Computed values

Within rev-vdW-DF2//r2SCAN+rVV10, the reaction Si3H8(g) → Si2H5* + SiH3* (dissociative adsorption; Si2H5 goes to the Ge atom and SiH3 to the Sn atom) at neighbouring atoms of two dimers in one row (bare Ge and bare Sn) on otherwise H-terminated Ge(001)-(2×1) (2.56 nm² cell) (remark: not checked against measurements) is found to have an adsorption energy before reaction (negative if bound) of -0.56 eV and a reaction energy (from the separated reactants to the product) of -1.58 eV.
Cl on the C site neighboring O in an interstitial position (Cl_C–O_i) in 4H-carborundum (4H polytype, charge -1, on the C site with 4 Si at 1.89 Å, atom: Si with 3 C at 1.86 Å, 1 Cl at 2.31 Å and 2 Si at 2.45 to 2.46 Å, 2.3 Å from the defect) was studied in r2SCAN, where its Bader charge of Si (ground state) equals 2.05 e and its change in the Bader charge of Si (from the perfect crystal) equals -0.68 e.
a freestanding (001)-oriented HfO2 thin film 6 cation layers thick, cut from the ferroelectric orthorhombic Pca2_1 phase (polar axis c, 1×2 cell, with 2 × (OH⁻ added on the positive face and H⁺ added on the negative face), doped with 2 N for O and 1 O vacancy per 52 Å² cell, dopants in the outermost cation layer at the polarization's positive face) was studied in PBEsol on r2SCAN+rVV10 geometries (remark: not checked against measurements; includes a lasting rearrangement of the host), where its solution energy (taking up NH3 and giving off H2O) equals 2.054 eV per N.
Within r2SCAN, an In atom (neighbours O at 2.04, 2.15, 2.18, 2.20, 2.24 and 2.36 Å; nearest metal Ga at 2.92 Å; 3.67 Å from the defect) at an O vacancy (charge +1; the missing O was bonded to 3 Ga; nearest metals Ga at 2.1 Å, Ga at 2.5 Å, Ga at 2.6 Å, Zn at 2.7 Å and Ga at 3.5 Å) in a-In–Ga–Zn–O with cation ratio In:Ga:Zn = 1:3:2 (remark: a learned potential made the glass; this form is never the stable one in HSE06) is found to have a net s spin on the atom (in its PAW sphere) of 0.002 electrons, a net p spin on the atom (in its PAW sphere) of 0.002 electrons and a net d spin on the atom (in its PAW sphere) of 0.001 electrons.
Ag on the Al site (Ag_Al) in cubic aluminum monophosphide was studied in r2SCAN with HSE06 band edges (remark: less sure for a partly filled d or f shell; may be too deep), where its transition level above valence band (+1/0) equals 0.36 eV and its transition level below conduction band (+1/0) equals 1.92 eV.
Al on the La site neighboring Zr on the La site (Al_La–Zr_La) in hexagonal lanthanum(III) oxide (charge 0, spin 1/2, about Cs symmetry, nucleus: La with 7 O at 2.39 to 2.74 Å, 3.54 Å from the atom with the most spin, mean of 2 alike) was studied in PBEsol on HSE06 geometries (remark: this charge is never the stable one), where its net spin on the atom (in its Voronoi cell) equals 0.052 electrons.
a single Ru adatom on two layers of pseudomorphic Ti on Ta(110) was studied in PBEsol (remark: the added element's arrangement is assumed), where its distance to the nearest Ti atom (at its lowest site) equals 2.37 Å, its height above the clean surface's outermost atom (at its lowest site) equals 1.30 Å and its magnitude of its Hirshfeld spin moment (at its lowest site) equals 0.00 μB.
the loss of one H atom from adsorbed CH3CH(CH3)OH to the Si/Ti-terminated Ti5Si3(0001) surface, leaving CH3CH(CH3)O* and H* was studied in r2SCAN+rVV10//rev-vdW-DF2 (remark: the same calculation in rev-vdW-DF2 missed its lab check; run without spin, with rev-vdW-DF2's change with spin added; the program warned about an electronic state; the saddle is mainly another motion than the bond's breaking), where its activation barrier from the adsorbed reactant equals 0.09 eV and its energy of the transition state relative to the gas-phase reactant equals -1.24 eV.
Within r2SCAN+rVV10, Be-Si co-doped h-BN-like GaN (12.5% Be, 12.5% Si of cation sites), constrained to be planar (stress-free, one quasi-random Ga36Be6Si6N48 cell) is found to have a volume per cation site of 20.92 Å³ and a c/a ratio of 1.460.
The band of the O-H stretch of weakly hydrogen-bonded OH bonded to Si (the lower in wavenumber of 2 such; one mode per cell) at the reacting site before the step O-Hf(C5H5)2Cl* + H2O → O-Hf(C5H5)2(OH)* + HCl (earlier: HfCp2Cl2 binds at O-H and loses Cl as HCl) on α-cristobalite SiO2(101) with 4.9 single silanols per nm² (1.6 nm² cell) was studied in r2SCAN+rVV10 (remark: not checked against measurements), where its infrared intensity (per cell, field normal to the surface) equals 100 km/mol.
Within r2SCAN, Ga_Nb in a-Ni60Nb40 (mean over sites) (remark: this method missed its lab check; a learned potential made the glass; only 1 site gave a value; sites were chosen for an easy hop of the host's atom) is found to have an activation energy of the vacancy hop relative to Nb's own (barrier difference less binding) of -0.34 eV.
Hf–O bond cleavage by HF in the hafnium silicate cluster model HfF3-OSi(OH)3 in aqueous solution (3 further explicit waters, etchant at 1 mol/L, a path on which the metal first binds the new group) was studied in r2SCAN-D4/SMD//B3LYP-D4 (remark: this method missed its lab check; the metal has fewer neighbors than in many solids, so may react far more easily than its film; the metal may hold too few waters; ωB97M-V's barriers on metals are below measured ones; forms with a further bridge, which can be much lower, were left out), where its Gibbs energy barrier at 25 °C (largest rise from the reactants or any minimum reached first) equals 35.8 kJ/mol and its log10 of the Eyring rate per bond in s⁻¹ (25 °C, 1 mol/L of etchant) equals 6.5.
Within PBEsol, the band of the antisymmetric C-H stretch of CH3 bonded to O (4 modes per cell) at the reacting site after the step N-H* + Si(nPr)(OMe)3 → N-Si(nPr)(OMe)2* + MeOH on β-Si3N4(0001) functionalized with NH2 at 6.0/nm² and NH at 6.0/nm² (1.5 nm² cell) (remark: not checked against measurements; the product may have lower forms; rough, from few k-points) is found to have an infrared intensity (per cell, summed over both in-plane directions) of 100 km/mol.
The band of the N-C stretch of CH2 bonded to C and N (mixed with the C-C stretch of CH3 bonded to C; wag of NH2 bonded to Hf and Si; the lower in wavenumber of 2 such; one mode per cell) at the reacting site after the step N-H* + Hf(NEtMe)4 → N-Hf(NEtMe)3* + HNEtMe on Si(100)-(2×1), with one NH2 and one H on each dimer, and every NH2 on the same side of the row (1.2 nm² cell) was studied in r2SCAN+rVV10 (remark: the product may have lower forms), where its harmonic wavenumber equals 874 cm-1.
the reaction Ir(EtCp)(chd)* + O* → Ir(cyclo[C(CHCH3)CHCHCHCH])(chd)* + OH* on Ir(111) precovered with 7.4 O per nm² (1.61 nm² cell, chd: 1,3-cyclohexadiene) was studied in rev-vdW-DF2, where its C-H distance in the transition state (breaking bond) equals 1.44 Å, its H-O distance in the transition state (forming bond) equals 1.16 Å, its magnitude of the transition state's imaginary frequency (rigid slab) equals 1026 cm-1, its net Bader charge on the adsorbate in the transition state equals 0.03 e and its zero-point correction to the forward barrier equals -0.15 eV.
Within r2SCAN, hexagonal AlTi2N (space group P6_3/mmc, #194) (MAX-phase structure, in shear on (10-10) along [-12-10], other stresses relaxed) is found to have a true shear stress (at 1.4% shear strain) of 1.85 GPa, a true shear stress (at 3.5% shear strain) of 4.60 GPa, a true shear stress (at 7% shear strain) of 8.98 GPa, a true shear stress (at 10.5% shear strain) of 12.8 GPa, a true shear stress (at 14% shear strain) of 16.1 GPa and a true shear stress (at 17.5% shear strain) of 19.1 GPa.